{"formula": "p(2×2)-reconstructed Si(100) (initially bare, buckled dimers) after an uptake of 16.9 F atoms nm⁻²", "case": "one impact of a neutral 25 eV Ar atom, normal incidence, aimed 0.1 Å from the highest Si atom, on a line passing 1.43 Å from F 0.7 Å above the top and 1.53 Å from F 0.7 Å above the top, slab at 0 K, depth measured below the host's highest atom, negative above it", "xc": "r²SCAN molecular dynamics", "remark": "one trajectory, not a mean", "projectile–nearest-atom separation at 1.2 fs [Å]": 3.39, "projectile–nearest-atom separation at 7.1 fs [Å]": 2.81, "projectile–nearest-atom separation at 13 fs [Å]": 2.29, "projectile–nearest-atom separation at 20.4 fs [Å]": 1.77, "projectile–nearest-atom separation at 24.6 fs [Å]": 1.57, "projectile–nearest-atom separation at 50.2 fs [Å]": 2.52}